First-principles data

Calculations on the (11-2) FeCo4Al surface (space group C2/m) with r2SCAN yield an E_surf of 2.37 J/m2.

Calculations on the (116) MgPd2Ag surface (space group I4/mmm) with PBEsol yield an E_surf of 1.51 J/m2.

Calculations on the (112) Ag8In3 surface (space group C2/m) with r2SCAN yield an E_surf of 0.77 J/m2.

Calculations on the (101) TlCu4Te3 surface (space group P4/mmm) with r2SCAN yield an E_surf of 0.20 J/m2.

With r2SCAN+rVV10, we obtain for the (10-11) Ir3AsSe7 surface (space group R3) (remark: may be polar) an E_surf of 1.21 J/m2.

With r2SCAN, we obtain for the (011) Hf7Sn8GeO32 surface (space group Fmmm) an E_surf of 1.42 J/m2.

Calculations on the (131) surface of Zr4Ta2C5 (space group C2/m) with r2SCAN yield an E_surf of 1.90 J/m2.

Calculations on the (001) surface of Li2BaTa2O7 (space group I4/mmm) with r2SCAN+rVV10 yield an E_surf of 1.02 J/m2.

With r2SCAN, we obtain for the (11-20) surface of Ho2In (space group P63/mmc) an E_surf of 0.99 J/m2.

Calculations on the (114) ordered Mg0.75Cd0.25Ga2SnN4 surface (space group I-4m2) with r2SCAN yield an E_surf of 1.82 J/m2.

Calculations on the (001) Nb5In surface (space group P4/mmm) with r2SCAN yield an E_surf of 1.67 J/m2.

With r2SCAN+U+rVV10, we obtain for the (001) NiSc4O8 surface (space group Cmmm) (no spin) (remark: perhaps lowered by a distortion) an E_surf of 0.81 J/m2.